Crystal; Space group; Case; Method; Remark; Result
ordered Hf0.5Ti0.5VSe4; -; neutral Hf on the vanadium site in a sheet, 36-atom cell; HSE; doubtful; WF 5.69 eV
(110)-oriented MgTaRh2 surface; P4/mmm; 8.6 Å film; GGA-PBEsol; -; surface energy γ 2.01 J/m²
Pb6SSeTe4; P1; Sn substituting for Pb (next to 2 S and 4 Te), 1 in 18; BLYP; -; "calculated widest gap in the density of states around E_F 0.734 eV; calculated E_gap (HOMO-LUMO) 0.734 eV"
NaH2S2O4; C2; Br substituting for S (3-fold site), 1 in 8; r²SCAN; -; "cell parameter a 14.89 Å; unit-cell parameter b 6.531 Å; unit-cell parameter c 5.469 Å; average of the 3 shortest interatomic distances from the doping site 1.656 Å; volumetric strain based on volume per atom 6.282 %"